DFT results

Within r2SCAN+rVV10, Sb10Se3 (No. 166) is found to have a ΔEf of -0.09 eV atom⁻¹.
Within DFT-r2SCAN, Sc8RuV7O32 (scandium ruthenium vanadium oxide) (No. 5) is found to have a ΔEf of -2.98 eV atom⁻¹.
Ca2ZnGe (calcium zinc germanide) (No. 11) was studied in DFT-r2SCAN, where its ΔEf equals -0.57 eV atom⁻¹.
Within DFT-r2SCAN, intermetallic Ca2Pt2Pb (No. 15) is found to have a ΔEf of -0.90 eV atom⁻¹.
MgNi2Sn (P63/mmc) (no spin) was studied in DFT-r2SCAN, where its ΔEf equals -0.20 eV atom⁻¹.
Within DFT-r2SCAN, Ag5SiO4 (No. 58) is found to have a ΔEf of -1.00 eV atom⁻¹.
double perovskite TaAlSr2O6 was studied in DFT-r2SCAN, where its ΔEf equals -3.37 eV atom⁻¹.
Within DFT-r2SCAN, LiMoO2 (lithium molybdenum oxide) (No. 2) is found to have a ΔEf of -2.11 eV atom⁻¹.
Within DFT-HSE06, Sr5Si2N6 (C2/c) is found to have a ΔEf of -1.03 eV atom⁻¹.
NbGe (niobium germanide) (No. 198) was studied in DFT-r2SCAN, where its ΔEf equals -0.39 eV atom⁻¹.
Al8Mg8AsO8N7 (No. 1) was studied in DFT-HSE06, where its ΔEf equals -1.96 eV atom⁻¹.
Within DFT-r2SCAN, intermetallic Ti4NbBi4 (No. 87) is found to have a ΔEf of -0.24 eV atom⁻¹.
Within HSEsol, Ti8Ca7GeTe8O48 (No. 149) is found to have a ΔEf of -2.30 eV atom⁻¹.
Within r2SCAN+rVV10, Ti5Sn2N3 (titanium tin nitride) (No. 166) is found to have a ΔEf of -1.37 eV atom⁻¹.
intermetallic ErPt5 (No. 191) was studied in DFT-r2SCAN, where its ΔEf equals -0.73 eV atom⁻¹.
MgZrN2 (magnesium zirconium nitride) (No. 166) was studied in DFT-r2SCAN, where its ΔEf equals -1.61 eV atom⁻¹.
Within DFT-r2SCAN, MgPdSi (magnesium palladium silicide) (No. 194) is found to have a ΔEf of -0.45 eV atom⁻¹.
ordered Zr1.5Ti0.5PbN (No. 156) was studied in DFT-r2SCAN, where its ΔEf equals -1.08 eV atom⁻¹.
Bi8Ca8TlK7Cl48 (No. 147) was studied in HSEsol, where its ΔEf equals -1.80 eV atom⁻¹.
Within DFT-r2SCAN, NaBaAlH6 (sodium barium aluminum hydride) (No. 14) is found to have a ΔEf of -0.41 eV atom⁻¹.
MgSnSb2 (magnesium tin antimonide) (No. 122) was studied in DFT-r2SCAN, where its ΔEf equals -0.22 eV atom⁻¹.
Within r2SCAN+rVV10, CdC5N4H5Cl3 (No. 14) is found to have a ΔEf of -0.30 eV atom⁻¹.
Within r2SCAN+rVV10, Ga15CoSi8Te8 (No. 5) is found to have a ΔEf of -0.14 eV atom⁻¹.
Within DFT-r2SCAN, defect chalcopyrite Ga2CdTe4 is found to have a ΔEf of -0.47 eV atom⁻¹.